Computed values

When the (001) surface of TiCuIn (space group Cmcm) (top layer TiCuIn, then TiCuIn) is calculated with r²SCAN, the workfunction is 4.21 eV.
When the (10-1) surface of Sr2CaReO6 (space group P21/c) (ending in O over O and O) is calculated with r²SCAN, the workfunction is 3.83 eV.
We ran r²SCAN on the (001) surface of La3Mg2Au3Sn (space group Amm2) (top layer 2 Au, then La) and found that its workfunction is 3.63 eV.
We ran r²SCAN on the (20-21) surface of hexagonal BaVSe3 (space group P63/mmc) (ending in 2 Se (out of BaSe3) over V, BaSe2 (out of BaSe3) and V) and found that its workfunction is 4.88 eV.
When the (100) surface of Zr5BN4 (space group I4/m) (top layer a half layer of ZrB, then ZrN) is calculated with r²SCAN, the workfunction is 2.93 eV.
When the (130) surface of Sc6AsS4 (space group Cmcm) (top layer a half layer of ScAs, then Sc) is calculated with r²SCAN, the workfunction is 3.00 eV.
We ran r²SCAN on the (101) surface of LaPd2O4 (space group I41/a) (top layer O, then LaO) and found that its workfunction is 4.43 eV.
We ran r²SCAN on the (001) surface of La3NiPd (space group C2/m) (top layer Pd, then La) and found that its workfunction is 3.23 eV.
When the (0001) surface of La2Pd4InGa (space group P-3m1) (ending in half a plane of Pd over La, Pd and Ga) is calculated with r²SCAN, the workfunction is 3.43 eV.
We ran r²SCAN on the (11-20) surface of Ag2Ga (space group P-62m) (ending in 2 Ag over 3 Ga) and found that its workfunction is 4.24 eV.
We ran r²SCAN on the (110) surface of L12 Fe3Ge (top layer a half layer of Fe, then FeGe) and found that its workfunction is 4.03 eV.
We ran r²SCAN on the (111) surface of AgCr2S4 (space group Fd-3m) (top layer a half layer of S, then S) and found that its workfunction is 6.02 eV.
We ran r²SCAN on the (110) surface of CeFe2Al10 (space group Cmcm) (ending in half a plane of Al over Al) and found that its workfunction is 4.32 eV.
We ran r²SCAN on the (0001) surface of WNiP2 (space group P63/mmc) (top layer Ni, then P) and found that its workfunction is 4.66 eV.
We ran r²SCAN on the (11-20) surface of Sc6RhTe2 (space group P-62m) (ending in Sc over 2 Sc and RhTe2) and found that its workfunction is 3.29 eV.
We ran r²SCAN on the (110) surface of AuBe12 (space group I4/mmm) (top layer 2 Be, then 2 Be and 2 Be) and found that its workfunction is 4.32 eV.
We ran r²SCAN on the (103) surface of Sc2O2Te (space group I4/mmm) (top layer O, then Sc2Te) and found that its workfunction is 3.88 eV.
We ran r²SCAN on the (110) surface of Eu3Al2P4 (space group C2/c) (top layer Eu, then P) and found that its workfunction is 2.37 eV.
When the (001) surface of La6Ir2Te3Se (space group C2/m) (top layer La, then Te) is calculated with r2SCAN+rVV10, the workfunction is 3.06 eV.
We ran r²SCAN on the (110) surface of Zn5Al3 (space group Cmmm) (top layer a half layer of Zn, then ZnAl) and found that its workfunction is 4.21 eV.
We ran r²SCAN on the (010) surface of Ba8Ni6N7 (space group C2/c) (top layer 2 Ba, then 2 N) and found that its workfunction is 2.30 eV.
When the (100) surface of BaNb8O14 (space group Pbam) (ending in 3 O over O) is calculated with r²SCAN, the workfunction is 5.07 eV.
We ran r²SCAN on the (101) surface of MgZr2Ti (space group P4/mmm) (top layer Ti, then Zr) and found that its workfunction is 3.63 eV.
We ran r2SCAN+rVV10 on the (001) surface of CuTiSn2S5 (space group Cmc21) (ending in S over Sn) and found that its workfunction is 5.57 eV.
We ran r²SCAN on the (010) surface of calcium iridate (space group Pnma) (top layer CaO, then O) and found that its workfunction is 2.96 eV.
We ran r²SCAN on the (101) surface of CaAuAl (space group Pnma) (top layer CaAu, then Ca) and found that its workfunction is 2.75 eV.
We ran r²SCAN on the (100) surface of Ca2Au3GaAl4 (space group P-4m2) (ending in CaAuGaAl2 over CaAu2Al2) and found that its workfunction is 4.02 eV.
When the (101) surface of GaCrSnO6 (space group P42nm) (top layer O, then Cr) is calculated with r²SCAN, the workfunction is 6.81 eV.
When the (101) surface of LuCo2Ge2 (space group I4/mmm) (top layer a half layer of Lu, then Co) is calculated with r²SCAN, the workfunction is 3.68 eV.
When the (110) surface of Ca4MgAu (space group F-43m) (top layer Mg, then 5 Ca) is calculated with r²SCAN, the workfunction is 2.94 eV.
We ran r²SCAN on the (100) surface of ordered Ba2.5Sr0.5Mg2 (space group P4/mmm) (top layer Sr (out of SrMg4), then 5 Ba) and found that its workfunction is 2.50 eV.
We ran r2SCAN+rVV10 on the (0001) surface of Sn4As3 (space group R-3m) (top layer Sn, then As) and found that its workfunction is 4.64 eV.